Simulation summary

crystal  space group  method  result
Lu5Si3C  P63/mcm  r2SCAN  unscreened free-carrier plasma energy ħω_p 2.33 eV; minimum Drude plasma frequency over polarization directions 1.53 eV; energy of the lowest-lying plasmon 15.78 eV; total solar absorptance of an opaque surface 51 %; T_vis of a 10 nm film 28 %; bandwidth of hyperbolic dispersion 0.00 eV
RbLiPuO3  P21/m  r2SCAN+U  calculated E_gap 1.38 eV
Li3BN2  P21/c  HSE06  calculated smallest valence-to-conduction band separation at the same k-point 4.81 eV; calculated band gap including spin-orbit coupling 4.70 eV
Zr6IrAs2  P-62m, #189  r2SCAN  ε_2 at 3 eV excluding the intraband (Drude) term 12; ε_2 at 5 eV excluding the intraband (Drude) term 11
LuSn2  Cmcm, #63  r2SCAN  elastic tensor component C44 42.1 GPa; elastic tensor component C55 64.8 GPa; elastic tensor component C66 39.0 GPa
Cs2MnS2  Ibam, #72  HSE06  calculated E_gap 3.53 eV
CsPaPt2Sb2  P-3m1, #164  r2SCAN+rVV10  DOS at the Fermi level (SOC included) 0.59 per eV per atom
Ta4SiC2  Cmcm, #63  r2SCAN  reflectivity at 450 nm 51 %; reflectivity at 550 nm 56 %; reflectivity at 633 nm 56 %; reflectivity at 650 nm 56 %
Rb2Bi2USe6  C2/m, #12  r2SCAN+rVV10  d_NN(U–Se) 2.84 Å; d_NN(Bi–Se) 2.93 Å; d_NN(Rb–Se) 3.43 Å
Zr3Ir2CuZn2Al  Amm2, #38  r2SCAN  electronic density of states at the Fermi level N(E_F) 0.57 per eV per atom
Sr2Pt7Ga12  P-6, #174  r2SCAN  calculated E_gap 0.00 eV
SnTeSe  Pnma, #62  r2SCAN+rVV10  formation energy per atom -0.23 eV atom⁻¹
Sc2TaAl9  P4/mmm, #123  r2SCAN  ε_2 at 0.5 eV excluding the intraband (Drude) term 61; ε_2 at 0.75 eV excluding the intraband (Drude) term 42; ε_2 at 1 eV excluding the intraband (Drude) term 33; ε_2 at 1.25 eV excluding the intraband (Drude) term 27; ε_2 at 1.5 eV excluding the intraband (Drude) term 23; ε_2 at 2 eV excluding the intraband (Drude) term 18
Nb2VFe3  P63/mmc  r2SCAN  partial DOS of Nb 4d states at E_F per eV and Nb atom 0.55; partial DOS of V 3d states at E_F per eV and V atom 0.54; partial DOS of Fe 3d states at E_F per eV and Fe atom 0.38
InSnTe3  C2/m, #12  r2SCAN+rVV10  plasma energy 2.75 eV; rms band velocity at the Fermi level 5.90 ×10⁵ m/s; ρλ 40.8 ×10⁻¹⁶ Ω m²; ω_p,min 1.51 eV; maximum Drude plasma frequency 3.92 eV; ρ × λ (best axis) 20.8 ×10⁻¹⁶ Ω m²
Zr2Co3Ru  P63/mmc, #194  r2SCAN  volume 14.6 Å^3/atom
Ba3InSb3  Pnma, #62  r2SCAN+rVV10  electron effective mass along b 0.14 mₑ; electron effective mass along a 0.76 mₑ; effective electron mass in the c direction 0.81 mₑ
hohmannite (Fe2O(SO4)2·8H2O)  -  r2SCAN+U+rVV10  elastic tensor component C24 3.2 GPa; elastic tensor component C25 3.6 GPa; elastic tensor component C26 0.4 GPa; elastic tensor component C34 9.5 GPa; elastic tensor component C35 3.6 GPa; elastic tensor component C36 4.0 GPa
MnH2S2  C2/m, #12  r2SCAN+rVV10  formation energy per atom -0.47 eV atom⁻¹
Sr2Ag5Ga2  P4/mmm  r2SCAN  product of resistivity and electron mean free path along the least favourable axis 16.7 ×10⁻¹⁶ Ω m²
RbRhAs  P4/nmm  r2SCAN+rVV10  d_NN(Rh–As) 2.43 Å; d_NN(Rb–As) 3.44 Å
C8H11BO4  P-1  r2SCAN+rVV10 shifted to the HSE06 gap  refractive index in the long-wavelength limit 1.72; ion-clamped dielectric constant 2.95; 589 nm refractive index 1.76; optical birefringence (λ → ∞) 0.374; birefringence at a wavelength of 589 nm 0.428; Abbe value 23
TlCuGaF6  C2, #5  r2SCAN+U  mean Bader atomic volume of thallium 31.9 Å3; mean Bader atomic volume of copper 9.2 Å3; mean Bader atomic volume of gallium 6.6 Å3; mean Bader atomic volume of fluorine 15.1 Å3
Ni5Al3Ge2  Cmcm, #63  r2SCAN  bandwidth of hyperbolic dispersion 0.00 eV; average interband ε₂ between 800 and 2500 nm 30